Calculated properties

Ti4TaV3Mn2 in Amm2, No. 38 by HSE06 hybrid DFT => mean density of states in a window of roughly ±0.4 eV centred on EF 0.708 states/eV per atom
Mo2WB6 in R-3m, No. 166 by vdW-DF3-opt1 => mean density of states in a window of roughly ±0.4 eV centred on EF 0.414 states/eV per atom